DFT results

Formula	Symmetry	Case	Theory	Remark	Result	measured
(010)-oriented Cd1 Ge1 Li1 surface	P21/c, monoclinic	-	r2SCAN	-	work function 3.74 eV	-
La2 O1 Sc2	P4/mmm, tetragonal	-	r²SCAN+rVV10	-	formation energy -1.31 eV per atom	-
(230)-oriented Ga2 Ge1 N4 Zn1 surface	Pmn21, orthorhombic	-	r2SCAN	-	surface energy 1.81 J/m²	-
gamma′-Ni3Al	Pm-3m, cubic	double counting: fixed, kelvin: 600	r²SCAN+DMFT at 600 K with a fixed double counting	-	magnetic ions' share of the states at the poorer edge of the gap by DMFT, taken as 0 if there is no gap or a wide band sets it 0.00 %	-
ZnInAsSe	R3m	interstitial Pd	the study of a defect (r²SCAN+rVV10, against HSE06's band edges)	-	defect's formation energy in mid-gap, under the growth that favours it 1.85 eV; interstitial's formation energy in mid-gap, from its element 1.19 eV	-
Mn2FeGe	F-43m	(110) surface	r2SCAN	-	work function 4.45 eV	-
Bi2 Cs1 Tl4	P42/mnm, tetragonal	-	r²SCAN+rVV10	-	calculated band gap 0.00 eV	-
Magnéli phase V6O11	-	-	r²SCAN+U	-	net magnetic moment 0.47 μB per atom	-
(110)-oriented Heusler Co2FeSi surface	-	-	RPBE	-	adsorption energy of H by RPBE -0.57 eV; adsorption energy of CH3 by RPBE 0.68 eV; adsorption energy of H less that of CH3 by RPBE -1.26 eV	-
P1 Se2 Zr2	P63mc, hexagonal	-	vdW-DF-cx	-	formation energy -1.41 eV per atom	-
Al1 As1 Ga2 Te3	Cm, monoclinic	-	r²SCAN+rVV10	-	volume 28.4 Å³ per atom	-
Cd8 Se1 Te7	F-43m, cubic	fluorine at an interstitial site	the study of a defect (r²SCAN+rVV10, against HSE06's band edges)	-	defect's formation energy in mid-gap, under the growth that favours it 0.63 eV; interstitial's formation energy in mid-gap, from its element -2.65 eV	-
Ag1 Al1 Cd2 Se4	I-42m, tetragonal	-	r²SCAN+rVV10	-	net magnetic moment 0.00 μB per atom	-
O7 W2 Y2	R3m, rhombohedral	-	HSE06	-	calculated least direct gap 0.15 eV	-
Ba1 N3 Re1	C2/c, monoclinic	-	HSE06	-	calculated least direct gap 2.93 eV; calculated band gap with spin-orbit coupling 2.74 eV	-
(100)-oriented Hf1 O24 Sr8 Ti7 surface	I4mm, tetragonal	-	r2SCAN	-	adsorption energy of H on an anion 0.47 eV	-
Bi4 O19 Ru6	P1, triclinic	-	r2SCAN	-	calculated band gap 0.20 eV	-
Ca3 Ga4	Immm, orthorhombic	-	r²SCAN, harmonic	-	lowest optical phonon at Γ (negative if imaginary) by r2SCAN 61 cm⁻¹; highest phonon at Γ without the LO shift by r2SCAN 222 cm⁻¹; lowest phonon among the waves that double the cell (negative if imaginary) by r2SCAN 42 cm⁻¹; most imaginary phonon (negative, or 0 if there is none) by r2SCAN 0 cm⁻¹; top of the phonon spectrum by r2SCAN 242 cm⁻¹; mean phonon frequency by r2SCAN 137 cm⁻¹	-
Pd8 Sc1	I4/mmm, tetragonal	-	r²SCAN+rVV10	-	volume 15.0 Å³ per atom	-
(10-12)-oriented Mg2 O3 Zn1 surface	P-3m1, trigonal	-	the study of adsorption in HSE06 (starting from r²SCAN's structures)	at this coverage	adsorption energy of H by HSE06 1.40 eV	-
(11-2)-oriented Mo1 Nb1 O6 Sr2 surface	C2/m, monoclinic	-	r²SCAN+rVV10	-	surface energy 1.68 J/m²	-
wadsleyite (Mg2SiO4)	-	-	r2SCAN	-	density 3.47 g/cm³; energy above competing phases 38 meV/atom; cohesive energy 5.82 eV/atom	density 3.477 g/cm³ (β, wadsleyite, calculated from X-ray cell)
Mg1 O6 Si2 V1	C2/c, monoclinic	-	r2SCAN	-	density 3.67 g/cm³; energy above competing phases 25 meV/atom; cohesive energy 6.16 eV/atom	-
Hf1 N4 Ti2	Cmcm, orthorhombic	-	r2SCAN	-	formation energy -1.75 eV per atom	-
(0001)-oriented Hf3 In1 N2 surface	P63/mmc, hexagonal	-	RPA, on RPBE's structures	-	adsorption energy of CO in the RPA -3.18 eV	-
CaZn15V16O48	P1	-	r²SCAN+U	the magnetic order is undecided	largest atomic moment 0.81 μB; magnetisation 0.21 T; lead of parallel spins over the best other order 0.0 meV per magnetic atom	-
(010)-oriented As1 Au2 Cu1 O4 surface	P1, triclinic	-	r2SCAN	may be polar	surface energy 0.48 J/m²	-
LaBi3Ni4O12	P1	-	r²SCANh	-	net magnetic moment 0.00 μB per atom	-
(10-11)-oriented Pt2 Si1 surface	P-62m, hexagonal	-	r2SCAN	-	surface energy 1.58 J/m²	-
F3 Li4	R-3m, rhombohedral	-	r2SCAN	-	net magnetic moment 0.00 μB per atom	-
Ag1 In8 La2	P4/mmm, tetragonal	chlorine at an interstitial site	r2SCAN	-	change of the cell's net moment with one Cl atom added 0.00 μB	-
Co6 Ga1 Mn5	Cmmm, orthorhombic	neutral cobalt vacancy	r2SCAN	-	change of the net moment by a vacancy 3.9 μB	-